crystal & space group & method & result \\
\hline
Bi4O5F2 & P-1 & r2SCAN meta-GGA & electron effective mass 0.97 electron masses \\
silver iridium bromide (AgIrBr6) & C2/m & r2SCAN+rVV10 & unscreened plasma energy of free electrons 1.31 eV; least unscreened plasma energy over polarisations 0.50 eV; lowest plasmon 1.84 eV; width of clear window above plasmon 0.27 eV; sunlight absorbed by an opaque piece 73 %; daylight through a 10 nm film 85 % \\